Computed values

Formula; Space group; System; Theory; Remark; Result
C at an interstitial site near the interface between (11-20)-oriented 4H-SiC and its SiO2 overlayer; -; 1.3 Å into the amorphous SiO2 from interface 2, bonded to 1 C + 1 H + 1 O + 1 Si at charge +2, bonded to 1 O + 2 Si at charge -2; HISS; "one site in one model; shallow levels aren't counted; the defect moves or rebonds away from this site"; "stable charge with the Fermi level at the VBM of 4H-SiC 2 e; stable charge with the Fermi level at the CBM of 4H-SiC 0.00 e"
interstitial H near the interface of Si3N4 on Si(111); -; 4.1 Å into the Si from interface 2, bonded to 2 Si at charge +1, bonded to 1 Si at charge -1; TASK; "one site in one model; its depth differs with its charge; the same calculation in HSE06 missed its lab check"; effective correlation energy U (charge 0) 0.21 eV
B2 Ta1; P6/mmm; Ag_i; r²SCAN; "not checked against measurements; the ideal crystal is unstable in this method; it pushes an atom of B off its site"; solution energy (against bulk Ag) 9.54 eV
baddeleyite (ZrO2); -; C_O-C_O pair, charge +1, spin 1/2, on the O site with 3 Zr at a mean 2.09 Å and the O site with 3 Zr at a mean 2.09 Å, about C1 symmetry, nucleus: O with 4 Zr at 2.12 to 2.31 Å, 3.69 Å from the atom with the most spin; HSE; -; "isotropic ¹⁷O hyperfine coupling a -6.13 MHz; axial ¹⁷O hyperfine coupling b (A∥ = a + 2b) -2.05 MHz; quadrupole coupling eQVzz/h of ¹⁷O 0.69 MHz; field-gradient asymmetry η 0.84; net spin on the atom (in its Voronoi cell) 0.017 electrons; net s spin on the atom (in its PAW sphere) 0.001 electrons"
wurtzite AlN; -; Ag_Al, charge 0, spin 1, about C1 symmetry, nucleus: Al with 4 N at 1.88 to 1.90 Å, 4.6 Å from the atom with the most spin; DD-PBE0 on HSE06 geometries; -; "quadrupole coupling eQVzz/h of ²⁷Al 3.43 MHz; net spin on the atom (in its Voronoi cell) 0.000 electrons"
HCl adsorbed on Ru(0001) with an Cl precoverage of 5.9 nm⁻²; -; surface cell area 1.02 nm²; rev-vdW-DF2; this method missed its lab check on clean surfaces; adsorption energy (negative if bound) -0.55 eV
a-InZnO (In:Zn = 2:1); -; "O atom (of a hydroxyl; neighbours In at 2.22 Å (which has 6 O), In at 2.25 Å (6 O), In at 2.37 Å (6 O); H at 0.983 Å; 0.98 Å from the defect) at interstitial H (charge +1; as a hydroxyl; nearest metals In at 2.7 Å, In at 2.8 Å, Zn at 2.8 Å, In at 2.9 Å and In at 3.1 Å)"; HSE06 ΔSCF on r²SCAN geometries; "a learned potential made the glass; without the cell's charged background, about 0.2 eV higher per unit of positive charge"; core-level O 1s binding-energy shift (relative to its element's mean in the defect-free film) 1.45 eV
diamond-cubic Ge; -; vanadium interstitial defect, at the measured lattice, charge +1, spin 2, about Td symmetry, nucleus: Ge with 4 Ge at 2.45 Å, 6.33 Å from the atom with the most spin, mean of 24 alike; HSE; "a mean over unlike nuclei or directions; the isotropic part lacks core polarization"; "principal ⁷³Ge hyperfine value (smallest in size) -0.39 MHz; principal ⁷³Ge hyperfine value (middle in size) -0.40 MHz; principal ⁷³Ge hyperfine value (largest in size) -0.50 MHz"
RuSi; Pm-3m; interstitial Be; RPBE on r²SCAN geometries; not checked against measurements; solution energy (against bulk Be) 3.58 eV
hydroxylated anatase TiO2(001), with 4.7 terminal OH per nm², after replacing 4.7 OH per nm² by Cl; -; 1.28 nm² cell; r²SCAN+rVV10; -; shift of the vacuum level from the unmodified surface (against the potential deep in the slab) 0.70 eV
sapphire (Al2O3); -; Ta_Al, charge +1, spin 1/2, about C1 symmetry, nucleus: Al with 6 O at 1.82 to 2.01 Å, 2.87 Å from the atom with the most spin; r²SCAN on HSE06 geometries; the isotropic part lacks core polarization; "isotropic ²⁷Al hyperfine coupling a 15.6 MHz; axial ²⁷Al hyperfine coupling b (A∥ = a + 2b) 0.58 MHz"
w-GaN:In with In at 8.33% of cation sites; -; (0001)-oriented film at 0% epitaxial strain, biaxial, one Ga44In4N48 special quasirandom structure, uniform switching through the hexagonal layered (h-BN-type) phase; LDA; "the same calculation in r2SCAN+rVV10 missed its lab check; real films switch at far lower fields"; "intrinsic coercive field from the path's steepest slope (forward) 46.2 MV/cm; intrinsic coercive field from the path's steepest slope (backward) 46.2 MV/cm"